At the r2SCAN+rVV10 level, the (110) surface plane of Tl$_5$Cu$_4$Sc$_{10}$S$_{20}$ [Cmcm] shows a γ$_{surf}$ of 0.68 J/m².
According to r2SCAN+rVV10, the (10-10) surface plane of La$_5$Sn$_3$Se [P6$_3$/mcm] has a γ$_{surf}$ of 1.06 J/m².
According to r²SCAN, the (11-2) surface plane of SrLa$_2$IrO$_6$ [P2$_1$/c] has a γ$_{surf}$ of 1.04 J/m².
At the r²SCAN level, the (010) surface plane of TiRe$_2$FeAl$_2$ [C2/m] shows a γ$_{surf}$ of 2.23 J/m².
At the r²SCAN level, the (001) surface plane of calcium orthotellurate [P2$_1$/c] shows a γ$_{surf}$ of 1.28 J/m².
According to r²SCAN, the (001) surface plane of BaLaPd$_4$Ge$_2$Si$_2$ [P4/mmm] has a γ$_{surf}$ of 0.81 J/m².
At the r²SCAN level, the (11-23) surface plane of ordered Ta$_{0.8}$Nb$_{0.2}$Re [R-3m] shows a γ$_{surf}$ of 3.70 J/m².
According to GGA-PBEsol, the (101) surface plane of La$_3$BN$_3$ [P4/mmm] has a γ$_{surf}$ of 1.25 J/m².